Computed values

When the addition of H⁺ and CH3O3S⁻ to [Zr(OH)4(H2O)2](aq) with loss of H2O to produce [Zr(CH3O3S)(OH)3(H2O)2](aq) (ligand, in any protonation state: methanesulfonate) is calculated with ωB97M-V/SMD//B3LYP-D4 with 12 explicit outer waters (remark: not checked against measurements, and ωB97M-V/SMD's mean absolute error on binding constants is 1.8 log units), the log10 of the equilibrium constant at 25 °C is 5.1 and the standard Gibbs energy of reaction at 25 °C is -28.9 kJ/mol.